When PtHfSi [F$\bar{4}$3m, No. 216] is calculated with vdW-DF-cx, the electron effective mass m* is 1.03 m₀.